First-principles data

[PBEsol] Mg3La4Co2 in P2/m, (110) surface, 6.6 Å film: density of electronic states g(E) within roughly 0.2 eV on either side of the Fermi level = 0.956 states/eV per atom
[r2SCAN] Hf3TaNi2 in Fmm2, (110) surface, 8.8 Å film: specific surface energy = 2.29 J/m^2
[r2SCAN] SnSiO4 in No. 186: mean atomic volume = 22.3 Å^3/atom
[PBEsol] alpha-quartz SiO2 in No. 154, substitutional Bi on the Si site, substituted fraction x = 1/9: net spin magnetization integrated over the cell = 1 μ_B, maximum spin magnetic moment on a single atom = 0.237 μ_B
[LDA] TaTe4I in No. 2, two-dimensional crystal, 1 layer thick: electron affinity χ = 4.51 eV
[PBEsol] Nb2VCr in No. 5: mass per unit volume = 8.078 g/cm^3, ⟨dNN⟩ = 2.585 Å, average distance from V to its 14 nearest neighbors = 2.862 Å, average distance from Nb to its 14 nearest neighbors = 2.864 Å
[PET-MAD-S 1.6 (machine-learned potential)] Rh2Sb in Pnma, neutral Sb vacancy, 24-atom cell, Rh-rich: formation enthalpy = 2.36 eV
[HSE06] Hf6ZrTi2 in No. 191, (10-10) surface, 8.4 Å thin film: density of electronic states g(E) within roughly 0.2 eV on either side of the Fermi level = 0.577 states/eV per atom